Simulation summary

acetylacetone (enol) adsorbed on Ge(100)-(2×1), with one Cl on each dimer atom, adsorbed without dissociation, 0.78/nm² by r²SCAN+rVV10 => q_ads (Bader, net) 0.03 e, vacuum level shift ΔE_vac due to adsorption -0.21 eV
3-hexyne adsorbed on TiN(111), with a full layer of NH in the places of the next N, adsorbed without dissociation, 0.68/nm² by r²SCAN+rVV10 (remark: an idealized termination) => q_ads (Bader, net) -0.01 e, work function shift upon adsorption 0.03 eV
cyclo[CH(O)CH2CHCHCHCHCH2CH](ads) on Cu(111) by rev-vdW-DF2 => total net Bader charge summed over the adsorbate atoms -0.90 e, ΔΦ upon adsorption (1 adsorbate per 0.9 nm²) -1.04 eV, highest adsorbate normal-mode frequency (harmonic approximation) 3028 cm^-1
dimethylaminotrimethylsilane (DMATMS) inhibitor on uncovered Co(0001), adsorbed without dissociation, 1.19/nm² by r²SCAN+rVV10 => q_ads (Bader, net) -0.02 e, work function shift upon adsorption -1.54 eV, size of the Hirshfeld-partitioned spin moment on the adsorbed species 0.09 μB
H2 adsorbed on AlN(0001), with NH2 on three in four of the top Al atoms and NH3 on the rest, coverage 1.00 per nm², intact by r²SCAN+rVV10 (remark: the slab has an unscreened polarization field) => q_ads (Bader, net) -0.01 e, vacuum level shift ΔE_vac due to adsorption 0.02 eV
cyclo[CH2CH2CH2CH2CH2CH](ads) on Ru(10-15) by rev-vdW-DF2 => total net Bader charge summed over the adsorbate atoms -0.17 e, ΔΦ upon adsorption (1 adsorbate per 1.35 nm²) -0.68 eV, highest adsorbate normal-mode frequency (harmonic approximation) 2983 cm^-1
IrH(PF3)4(ads) on CO-precovered Ir(111) with a CO areal density of 5.6 × 10^14 cm⁻², 1.61 nm² surface supercell by rev-vdW-DF2 (remark: an adsorbed state may be short-lived) => total net Bader charge summed over the adsorbate atoms -0.03 e, adsorbate-induced work function change -0.20 eV, highest adsorbate normal-mode frequency (harmonic approximation) 2075 cm^-1
XeF2 adsorbed at the a-Si3N4 surface with 4.3 nm⁻² NH2 and 4.3 nm⁻² NH, adsorbed without dissociation, 0.86/nm² by r²SCAN+rVV10 (remark: one small patch, and a learned potential made the glass; the surface is metastable, as it has a lower form; at best metastable, as a reacted form is lower in r2SCAN+rVV10) => q_ads (Bader, net) -0.04 e, vacuum level shift ΔE_vac due to adsorption 0.07 eV
O2 adsorbed on the clean Ni(111) surface, adsorbed without dissociation, 1.20/nm² by r²SCAN+rVV10 (remark: at best metastable, as a reacted form is lower in r2SCAN+rVV10) => q_ads (Bader, net) -0.97 e, work function shift upon adsorption 0.44 eV, size of the Hirshfeld-partitioned spin moment on the adsorbed species 0.27 μB
Ta(N(CH3)2) adsorbed on N-terminated ε-TaN(10-11) by rev-vdW-DF2 => total net Bader charge summed over the adsorbate atoms 0.89 e, ΔΦ upon adsorption (1 adsorbate per 1.12 nm²) -0.52 eV, highest adsorbate normal-mode frequency (harmonic approximation) 3007 cm^-1
Ni(PF3)4 adsorbed on Ni/Si-terminated NiSi(111) precovered with 2.6 Si per nm², 1.54 nm² cell by rev-vdW-DF2 => total net Bader charge summed over the adsorbate atoms -0.11 e, adsorbate-induced work function change 0.02 eV, highest adsorbate normal-mode frequency (harmonic approximation) 889 cm^-1
CH3CH2CH2CH2 on (110)-oriented tetragonal MoSi2 with a mixed Mo/Si terminating layer by rev-vdW-DF2 => total net Bader charge summed over the adsorbate atoms -0.60 e, ΔΦ upon adsorption (1 adsorbate per 1.25 nm²) -0.41 eV, highest adsorbate normal-mode frequency (harmonic approximation) 3009 cm^-1
HF on the (111) face of fluorinated bixbyite In2O3 with 10.1 F/nm², adsorbed without dissociation, 0.56/nm² by r²SCAN+rVV10 (remark: one of several forms of this termination) => q_ads (Bader, net) -0.01 e, vacuum level shift ΔE_vac due to adsorption -0.12 eV
AlH(N(CH3)2) adsorbed on Al/Sc-terminated Al3Sc(111) by rev-vdW-DF2 => total net Bader charge summed over the adsorbate atoms -0.07 e, ΔΦ upon adsorption (1 adsorbate per 1.16 nm²) -0.18 eV, highest adsorbate normal-mode frequency (harmonic approximation) 2976 cm^-1
CHCCHC on the Al-terminated (001) surface of θ-phase CuAl2 by rev-vdW-DF2 (remark: the surface itself rearranges) => total net Bader charge summed over the adsorbate atoms -3.78 e, ΔΦ upon adsorption (1 adsorbate per 1.46 nm²) -0.05 eV, highest adsorbate normal-mode frequency (harmonic approximation) 2959 cm^-1
adsorbed NO on a bare α-Al2O3 (0001) surface, adsorbed without dissociation, 0.73/nm² by r²SCAN+rVV10 => q_ads (Bader, net) -0.09 e, vacuum level shift ΔE_vac due to adsorption -0.22 eV, size of the Hirshfeld-partitioned spin moment on the adsorbed species 0.93 μB
PH3 precursor or reactant on an unpassivated β-Mo2N(001) surface, adsorbed without dissociation, 0.69/nm² by r²SCAN+rVV10 (remark: the surface is metastable, as it has a lower form; at best metastable, as a reacted form is lower in r2SCAN+rVV10) => q_ads (Bader, net) -0.01 e, work function shift upon adsorption -0.29 eV
clean NiAl(110) with adsorbed ZrCl4, adsorbed without dissociation, 1.08/nm² by r²SCAN+rVV10 => q_ads (Bader, net) -0.93 e, work function shift upon adsorption -0.01 eV
I-precovered Rh(111) (3.0 I per nm²) with adsorbed CHCHC, 1.01 nm² surface supercell by rev-vdW-DF2 => total net Bader charge summed over the adsorbate atoms -0.50 e, adsorbate-induced work function change -0.21 eV, highest adsorbate normal-mode frequency (harmonic approximation) 3009 cm^-1
Ti(OiPr)4 adsorbed on Mo(110), with half a layer of O in threefold hollows (2×1), adsorbed without dissociation, 0.55/nm² by r²SCAN+rVV10 (remark: at best metastable, as a reacted form is lower in r2SCAN+rVV10) => q_ads (Bader, net) 0.08 e, work function shift upon adsorption -1.12 eV
CH3CNCH adsorbed on Ni-terminated δ-Ni2Si(100) (axes b < a < c) by rev-vdW-DF2 => total net Bader charge summed over the adsorbate atoms -0.25 e, ΔΦ upon adsorption (1 adsorbate per 1.05 nm²) -0.30 eV, highest adsorbate normal-mode frequency (harmonic approximation) 3040 cm^-1
HCHO adsorbed on silicon-terminated CoSi2(111) after deposition of 16.1 at./nm² of silicon, 1.12 nm² surface supercell by rev-vdW-DF2 => total net Bader charge summed over the adsorbate atoms -1.31 e, adsorbate-induced work function change -0.30 eV, highest adsorbate normal-mode frequency (harmonic approximation) 2981 cm^-1
iPrOH adsorbed on a free monolayer of h-BN, adsorbed without dissociation, 0.74/nm² by r²SCAN+rVV10 => q_ads (Bader, net) 0.00 e, vacuum level shift ΔE_vac due to adsorption -0.27 eV
ring-C6 adsorbed on Al/Ir-terminated IrAl(110), ring-C6: a ring of bare carbon atoms by rev-vdW-DF2 => total net Bader charge summed over the adsorbate atoms -2.35 e, ΔΦ upon adsorption (1 adsorbate per 1.02 nm²) 0.05 eV, highest adsorbate normal-mode frequency (harmonic approximation) 1265 cm^-1
Hf(MeCp)(NH3) adsorbed on Hf/N-terminated HfN(100) by rev-vdW-DF2 (remark: the program warned about an electronic state) => total net Bader charge summed over the adsorbate atoms 0.27 e, ΔΦ upon adsorption (1 adsorbate per 1.03 nm²) -0.49 eV, highest adsorbate normal-mode frequency (harmonic approximation) 3321 cm^-1
1,3-dimethylimidazol-2-ylidene adsorbed on Si(100)-(2×1), with one OH and one H on each dimer, and every OH on the same side of the row, adsorbed without dissociation, 0.85/nm² by r²SCAN+rVV10 (remark: at best metastable, as a reacted form is lower in r2SCAN+rVV10) => q_ads (Bader, net) 0.14 e, vacuum level shift ΔE_vac due to adsorption -1.22 eV
Al(Me-amd)(C2H5)* on mixed Al/Rh-terminated RhAl(110), Me-amd: N,N'-dimethylacetamidinate by rev-vdW-DF2 => total net Bader charge summed over the adsorbate atoms 0.46 e, ΔΦ upon adsorption (1 adsorbate per 1.01 nm²) -1.24 eV, highest adsorbate normal-mode frequency (harmonic approximation) 3037 cm^-1
OH adsorbed on hydroxylated monoclinic HfO2(-111), with 2.3 terminal OH, 2.3 bridging OH and 2.3 H2O per nm², coverage 0.76 per nm², intact by r²SCAN+rVV10 => q_ads (Bader, net) -0.40 e, vacuum level shift ΔE_vac due to adsorption 0.03 eV, size of the Hirshfeld-partitioned spin moment on the adsorbed species 0.43 μB
α-cristobalite SiO2(101) with 4.9 Si-CH3 per nm² and adsorbed Mo(CO)6, adsorbed without dissociation, 0.61/nm² by r²SCAN+rVV10 => q_ads (Bader, net) -0.02 e, vacuum level shift ΔE_vac due to adsorption 0.09 eV
Zr(NMe2)4 adsorbed on bare β-Ga2O3(010), adsorbed without dissociation, 0.73/nm² by r²SCAN+rVV10 (remark: partly dissociated, with a bond stretched by over 18%; the surface is metastable, as it has a lower form; a bond of the surface opens) => q_ads (Bader, net) 0.39 e, vacuum level shift ΔE_vac due to adsorption -1.50 eV
PF/CoAl(110) with mixed Al/Co termination by rev-vdW-DF2 => total net Bader charge summed over the adsorbate atoms -0.63 e, ΔΦ upon adsorption (1 adsorbate per 0.91 nm²) 0.11 eV, highest adsorbate normal-mode frequency (harmonic approximation) 790 cm^-1
adsorbed HfBr4 on a-Si2N2O with coverages of 1.7 nm⁻² NH2, 3.4 nm⁻² OH and 3.4 nm⁻² NH, adsorbed without dissociation, 0.85/nm² by r²SCAN+rVV10 (remark: one small patch, and a learned potential made the glass; the surface is metastable, as it has a lower form) => q_ads (Bader, net) -0.08 e, vacuum level shift ΔE_vac due to adsorption 1.18 eV